DFT results

Formula; Symmetry; Case; Functional; Remark; Result
Fr4Mg2SeS3; Cm; -; MS-PBEl; -; "hole effective mass (harmonic mean over directions) 1.685 m_e; Fr2MgS2–Fr2MgSe2 mixing energy (Ibam endmembers as reference) 1.021 meV/atom"
CdAt2; R-3m, rhombohedral; two-dimensional (2D) nanosheet, 4 layers thick; DFT-LDA; -; hole effective mass (harmonic mean over directions) 0.457 m_e
Cu2ZrF8; I422, tetragonal; -; r2SCAN meta-GGA; doubtful; hole effective mass (harmonic mean over directions) 7.003 m_e
CaMnCl4; P2/m, monoclinic; -; rVV10; doubtful; hole effective mass (harmonic mean over directions) 1.937 m_e
Rb2TeO2F4; I4/m, tetragonal; -; r2SCAN meta-GGA; doubtful; hole effective mass (harmonic mean over directions) 6.406 m_e
Tl2HgSe2; Pbam; -; PBEsol+D3; -; hole effective mass (harmonic mean over directions) 1.692 m_e
ordered AuBr0.5I0.5; P4_2cm, tetragonal; two-dimensional (2D) nanosheet, 2 layers thick; rVV10; -; hole effective mass (harmonic mean over directions) 0.431 m_e
Rb3LuSc2Po6; C2/m, monoclinic; -; r²SCAN+D3(BJ)-ATM+SOC; doubtful: the gap is so narrow that the bands may be inverted; hole effective mass (harmonic mean over directions) 0.140 m_e
InSbSe; Pm, monoclinic; two-dimensional (2D) nanosheet, 4 layers thick; r²SCAN+rVV10; doubtful: the gap is so narrow that the bands may be inverted; hole effective mass (harmonic mean over directions) 1.601 m_e
CsInBr3; R-3, rhombohedral; -; GAM; -; hole effective mass (harmonic mean over directions) 0.567 m_e
Ag4In2SbAsSe8; Cm, monoclinic; -; r2SCAN meta-GGA; -; "hole effective mass (harmonic mean over directions) 1.618 m_e; Ag2InSbSe4–Ag2InAsSe4 mixing energy (Aem2 endmembers as reference) 1.132 meV/atom"
ordered PbSe0.8Te0.2; Immm, orthorhombic; -; DFT-LDA; doubtful: the gap is so narrow that the bands may be inverted; hole effective mass (harmonic mean over directions) 0.108 m_e
Fr5Br4I; Immm; -; r2SCAN meta-GGA; doubtful; hole effective mass (harmonic mean over directions) 1.353 m_e
FrK2NbO4; I-42m, tetragonal; -; HSE06 hybrid DFT; -; hole effective mass (harmonic mean over directions) 2.833 m_e
CuZnGaS3; Cm; -; DFT-LDA; -; hole effective mass (harmonic mean over directions) 0.362 m_e
ordered Sn0.5Si0.25Ge0.25SSe; P1, triclinic; -; HSE06+D3; doubtful; hole effective mass (harmonic mean over directions) 0.538 m_e
Ca4GeTe4Se; I4, tetragonal; -; r2SCAN meta-GGA; -; "hole effective mass (harmonic mean over directions) 0.722 m_e; Ca4GeSe5–Ca4GeTe5 mixing energy (I4 endmembers as reference) 10.98 meV/atom"
ordered MoS0.5Te0.75Se0.75; Pm, monoclinic; -; DFT-LDA; -; hole effective mass (harmonic mean over directions) 1.077 m_e
Cd3Zn3S2TeSe3; Pm, monoclinic; -; DFT (PBEsol); -; "hole effective mass (harmonic mean over directions) 0.200 m_e; Cd3Zn3S2Se4–Cd3Zn3S2Te4 mixing energy (Pm endmembers as reference) -8.970 meV/atom"
Cs3BiTe3; R3m, rhombohedral; -; WC; -; hole effective mass (harmonic mean over directions) 1.399 m_e
ZrSnSe4; P2_1/m, monoclinic; -; DFT-LDA; -; hole effective mass (harmonic mean over directions) 0.438 m_e
CdIn2SnP4; I-42m; -; DFT (PBEsol); -; "hole effective mass (harmonic mean over directions) 0.112 m_e; G_H 31.24 GPa; E_Hill 80.90 GPa; elastic constant C11 92.92 GPa; elastic constant C12 52.18 GPa; elastic constant C13 52.48 GPa"
ordered In0.25Ga0.75P0.75As0.25; Pm, monoclinic; -; MS2; -; hole effective mass (harmonic mean over directions) 0.230 m_e
Sb2STe2; R-3m; sheet, 1 layer; DFT-LDA; -; hole effective mass (harmonic mean over directions) 0.208 m_e
ordered AlP0.4As0.2Sb0.4; Imm2, orthorhombic; -; DFT (PBEsol); -; "hole effective mass (harmonic mean over directions) 0.316 m_e; G_H 36.63 GPa; E_Hill 93.18 GPa; Poisson's ratio (Voigt–Reuss–Hill average) 0.272; H_V (empirical estimate) 5.531 GPa"
ScAlTaNbO8; Cm, monoclinic; -; r2SCAN meta-GGA; doubtful; hole effective mass (harmonic mean over directions) 3.311 m_e
LaInZnTe3; P21/m; -; AM05; -; hole effective mass (harmonic mean over directions) 0.479 m_e
Cs2CaI4; I4/mmm, tetragonal; -; r²SCAN+D3(BJ); -; hole effective mass (harmonic mean over directions) 1.751 m_e
Bi5SbS4Te5; Cm; -; SG4; doubtful; hole effective mass (harmonic mean over directions) 0.152 m_e
InGeS3; C2/m, monoclinic; -; HSE06+D3(BJ); doubtful; hole effective mass (harmonic mean over directions) 0.827 m_e
AgVF6; C2/m, monoclinic; -; r2SCAN meta-GGA; doubtful; hole effective mass (harmonic mean over directions) 1.649 m_e
K3InBr4; I4/mmm, tetragonal; -; r²SCAN+D3(BJ)-ATM; -; hole effective mass (harmonic mean over directions) 0.408 m_e